First-principles data

r2SCAN ΔSCF on r2SCAN+rVV10 geometries gives a C atom (in C2H4O; bonded to H, O and C, and to C of the surface) of reacted MeCHO (turned into C3H7O (with CH3 from the slab, on Si)) on (101) surface of α-cristobalite SiO2 bearing 2.4 trimethylsiloxy and 2.4 OH groups per square nanometer (surface coverage 0.61 nm⁻²) (remark: its lab check passed, but had no case like this; one of several forms of this termination; other products may be lower) a C 1s core-electron binding energy (CEBE) from the adsorbate-free substrate's vacuum level on a scale anchored to one measured line of 291.64 eV.

r2SCAN ΔSCF on r2SCAN+rVV10 geometries predicts that a C atom (in CH3Cl2Si; bonded to 3 H and Si) of reacted SiMeCl3 (split into CH3Cl2Si (on Al and O) and Cl (on Al)) on bare α-Al2O3 (0001) substrate (surface coverage 0.73 nm⁻²) (remark: its lab check passed, but had no case like this; other products may be lower) has a C 1s core-electron binding energy (CEBE) from the adsorbate-free substrate's vacuum level on a scale anchored to one measured line of 289.01 eV.

HSE06 ΔSCF on r2SCAN+rVV10 geometries gives a C atom (bonded to 3 H and C) of intact adsorbed BuSH on Si(100)-p(2×2) (clean, buckled dimers) (surface coverage 0.85 nm⁻²) (remark: its lab check passed, but had no case like this) a C 1s core-electron binding energy (CEBE) from the adsorbate-free substrate's vacuum level on a scale anchored to one measured line of 289.78 eV.

r2SCAN ΔSCF on r2SCAN+rVV10 geometries gives a C atom (bonded to 3 H and Al) of intact adsorbed AlMe2(OiPr) on clean Mo(110) surface (surface coverage 0.89 nm⁻²) (remark: its lab check passed, but had no case like this; at best metastable, as a reacted form is lower) a C 1s binding energy (referenced to the Fermi level, calibrated to one measured line) of 283.47 eV.

r2SCAN ΔSCF on r2SCAN+rVV10 geometries predicts that a C atom (in C2H6N; bonded to 3 H and N; C-N 1.46 Å) of the adsorbed product of the step SiMe3(NMe2) → SiMe3* + NMe2* on Ru(0001)-(2×2) with 0.25 ML of O in hcp sites (surface coverage 0.99 nm⁻²) (remark: its lab check passed, but had no case like this; the product may have lower forms) has a C 1s binding energy (referenced to the Fermi level, calibrated to one measured line) of 285.32 eV.

PBEsol ΔSCF on r2SCAN+rVV10 geometries gives a C atom (in C2H6ClSi; bonded to 3 H and Si; one of 2 alike) of reacted SiMe2Cl2 (split into C2H6ClSi (on Al and Ni) and Cl (on Al and Ni)) on pristine NiAl (110) facet (surface coverage 1.08 nm⁻²) (remark: its lab check passed, but had no case like this; other products may be lower) a C 1s binding energy (referenced to the Fermi level, calibrated to one measured line) of 283.82 eV.

HSE06 ΔSCF on r2SCAN+rVV10 geometries predicts that a C atom (bonded to 3 H and C) of intact adsorbed BuOH on amorphous HfO2 with 6.7 OH per nm² (coverage 0.84 per nm²) (remark: its lab check passed, but had no case like this; one small patch, and a learned potential made the glass) has a C 1s core-electron binding energy (CEBE) from the adsorbate-free substrate's vacuum level on a scale anchored to one measured line of 289.59 eV.

r2SCAN ΔSCF on r2SCAN+rVV10 geometries gives a C atom (in C5MoO5; bonded to O and Mo; one of 5 alike) of reacted Mo(CO)6 (split into C5MoO5 (on Ni and Si) and CO (on Ni)) on bare NiSi(010), in the setting Pnma, whose b is the shortest axis (coverage 0.89 per nm²) (remark: its lab check passed, but had no case like this; the thin slab distorts; the surface is metastable, as it has a lower form; other products may be lower) a C 1s binding energy (referenced to the Fermi level, calibrated to one measured line) of 286.17 eV.

r2SCAN ΔSCF on r2SCAN+rVV10 geometries predicts that a C atom (bonded to 2 F and C, and to Cu of the surface; one of 2 alike) of intact adsorbed C2F4 on bare Cu(111) (coverage 1.14 per nm²) (remark: its lab check passed, but had no case like this) has a C 1s binding energy (referenced to the Fermi level, calibrated to one measured line) of 286.76 eV.

r2SCAN ΔSCF on r2SCAN+rVV10 geometries predicts that a C atom (in C4H10Al; bonded to 3 H and C; C-C 1.54 Å) of reacted AlEt3 (split into C4H10Al (on O) and C2H5 (on Ga)) on bare, unpassivated amorphous InGaZnO4 (surface coverage 0.86 nm⁻²) (remark: its lab check passed, but had no case like this; one small patch, and a learned potential made the glass; other products may be lower) has a C 1s core-electron binding energy (CEBE) from the adsorbate-free substrate's vacuum level on a scale anchored to one measured line of 290.25 eV.

r2SCAN ΔSCF on r2SCAN+rVV10 geometries gives a C atom (bonded to 3 H and C) of intact adsorbed MeCHO on pristine TiN (100) facet (surface coverage 0.86 nm⁻²) (remark: its lab check passed, but had no case like this; the hole is probably overscreened in this small cell) a C 1s binding energy (referenced to the Fermi level, calibrated to one measured line) of 285.00 eV.

r2SCAN ΔSCF on r2SCAN+rVV10 geometries predicts that a C atom (in C6H18N3Ti; bonded to 3 H and N; one of 6 alike) of the adsorbed product of the step Ti(NMe2)4 → Ti(NMe2)3* + NMe2* on clean W(110) surface (surface coverage 0.88 nm⁻²) (remark: its lab check passed, but had no case like this; the product may have lower forms) has a C 1s binding energy (referenced to the Fermi level, calibrated to one measured line) of 285.27 eV.